Calculated properties

r2SCAN on HSE06 geometries predicts that F on O's site next to Sr on La's site in hexagonal La2O3 (P-3m1) (charge +1, spin 1/2, on the O site with 6 La at a mean 2.73 Å, about C1 symmetry, nucleus: La with 7 O at 2.31 to 2.83 Å, 2.83 Å from the atom with the most spin) (remark: a lower, rearranged state exists; the isotropic part lacks core polarization) has an isotropic ¹³⁹La hyperfine coupling a of -19.7 MHz and an axial ¹³⁹La hyperfine coupling b (A∥ = a + 2b) of 3.79 MHz.